compound	symmetry	method	remark	energy of formation [eV per atom]
La4N3	Pm-3m	SCAN+rVV10	-	-1.39
Pt3AuInSn	P3m1	SevenNet-l3i5 (machine-learned potential)	-	-0.33
Al2 La1 Ni1	Cmcm	HSE06 hybrid DFT	-	-0.65
Li3 P1 Se3 Te1	Cm	MACE-MPA-0 (machine-learned potential)	-	-0.70
NaKS	P4/nmm	PET-OMAD-S (machine-learned potential)	-	-0.89
Ga2GeSb2Te7	P-3m1	DFT-LDA	doubtful: it includes the strain energy of another functional's geometry	-0.12
TaNb2	Cmmm	WC	doubtful: it includes the strain energy of another functional's geometry	0.00
S1 Sb1 Y1 Zn1	R3̄m	rVV10	-	-1.09
P2 Sc1 Ti2 Zr1	I4mm	HSE06 hybrid DFT	-	-1.28
Sn3CuO4	Amm2	MACE-MPA-0 (machine-learned potential)	doubtful: it includes the strain energy of another functional's geometry	-1.18
Al2 Cu2 S1 Te3	C2	PET-MAD-S 1.6 (machine-learned potential)	-	-0.54
CoNi2Ag	R-3m	r2SCAN meta-GGA	-	0.22